Computed values

Mn3 Sn2 (space group Pnma), biaxial ε∥ = -0.75%, (001) plane / PET-OMat-S (machine-learned potential) / volume: 17.1 Å³ per atom
ordered PtSe0.125S0.875 (space group P1), under uniaxial strain of +1.6% in the [010] direction, other dimensions fixed / DFT (PBEsol) / E(ε) − E(0): 2.932 meV per atom / uniaxial stress (tension positive): 3.484 GPa
AgTe2O5 (space group C2/c) / r2SCAN+D3(BJ) / avg. NN distance at the Te site (3 neighbors): 1.908 Å
Al4 As5 Ga2 P1 (space group P3m1) / WC / volume: 22.5 Å³ per atom
Co7 Zr1 (space group P-6m2) / EAM (force field) / elastic modulus C44: 54.45 GPa / Poisson's ratio (Voigt–Reuss–Hill average): 0.358 / longitudinal wave speed cL in a polycrystal: 5.412 km/s / transverse wave speed cT in a polycrystalline solid: 2.548 km/s / Debye temperature from elastic constants: 370.9 K
chalcopyrite MgSiAs2, shear strain of +0.75% between the [100] and [001] directions / CAM-B3LYP / strong-absorption edge at α = 10 × 10⁴ cm⁻¹: 5.452 eV / power reflection coefficient at 589 nm: 18.60 % / real refractive index (589 nm): 2.516 / 589 nm extinction coefficient: 0.000 / real refractive index (193 nm): 3.463 / 193 nm extinction coefficient: 1.586
ordered SrSe0.25Te0.75 (space group Cmmm) / MVS (remark: doubtful) / electron effective mass m*: 0.36 m_0
Pb2BiTaO6 (space group C2/m), -2% biaxial strain in the (100) plane / rev-vdW-DF2 / computed lowest direct bandgap: 2.237 eV
Mo5 V1 (space group C2/m) / DFT (r2SCAN) / theoretical density: 9.613 g cm⁻³ / mean distance to the closest neighbouring atom: 2.697 Å / lattice constant a: 9.882 Å / lattice parameter b: 3.129 Å / length of lattice vector c: 6.251 Å / cell angle beta (conventional cell): 108.5 degrees
Cu1 K1 Se3 U1 (space group Cmcm) / PBEsol+SOC / D(E) averaged from about 0.4 eV below to about 0.4 eV above EF: 0.888 states/eV per atom / maximum local spin moment: 1.665 μ_B / max. abs. orbital moment on a single atom: 2.301 μ_B
S6 Se4 Sn3 V2 (space group P3m1), uniaxial strain ε = +3% along [11-20] / r2SCAN+D3(BJ) / average strain perpendicular to the loading direction: -0.979 %
Fe2 Si2 U1 (space group I4/mmm) / optB88-vdW (remark: doubtful: the cell isn't fully relaxed) / magnetic moment: 0.17 μ_B/atom